| Formula | Case | Method | Calculated thin-slab band gap with surface states for the starting surface [eV] | Vacuum-aligned highest occupied eigenvalue of the initial slab [eV] | Vacuum-aligned lowest empty level of the slab before the surface reaction [eV] | Calculated electronic gap of the thin slab model with its surface states in the TS structure [eV] | Calculated thin-slab band gap including surface states after the reaction and removal of any gaseous product [eV] | Vacuum-referenced highest occupied level of the reacted slab once any volatile product has desorbed [eV] |
|---|---|---|---|---|---|---|---|---|
| α-cristobalite SiO2(101) with a single-silanol surface concentration of 4.9 × 10¹⁴ cm⁻² | reaction O-H* + POCl3 → O-POCl2* + HCl (first ligand exchange), cell area 1.63 nm² | HSE06-D3(BJ)//r2SCAN+rVV10 | 7.75 | -9.19 | -1.44 | 5.14 | 7.06 | -8.84 |